- dimerized Si(100) (2×1) with a monolayer of Cl, one on each dimer atom, surface Si atom (bonded to Cl and Si, and to 2 F of the adsorbate; level with the adsorbate-free surface's top heavy atom) beside reacted NF3 (split into N (on Si) and 3 × F (on Si)), surface coverage 0.85 nm⁻²: r2SCAN on r2SCAN+rVV10 geometries (remark: other products may be lower) net Bader charge of the silicon atom in the ground state 2.28 e, final-state partial charge on Si from Bader analysis, including the charge of the core hole 1.97 e